Simulation summary

[HSEsol] Ta4Pt2CoNiCu4Al4 (I-42m): average volume per atom = 13.9 Å³ per atom
[PET-MAD-S 1.6 (machine-learned potential)] HfZrAg (P4/mmm): average volume per atom = 20.9 Å³ per atom
[r2SCAN+D3(BJ)] Te2BiAsCl2 (Cm): average volume per atom = 30.3 Å³ per atom
[MACE-MPA-0 (machine-learned potential)] Ta8Au (I4/mmm): average volume per atom = 18.2 Å³ per atom
[PET-OMat-S (machine-learned potential)] FeAu4 (I4/mmm): average volume per atom = 16.9 Å³ per atom
[HISS] TaTiCo4Al10 (C2/m): average volume per atom = 13.7 Å³ per atom
[PET-MAD-S 1.6 (machine-learned potential)] ScInGaAl2N5 (C222_1): average volume per atom = 12.3 Å³ per atom
[r2SCAN meta-GGA] ZrGe (Pnma): average volume per atom = 18.8 Å³ per atom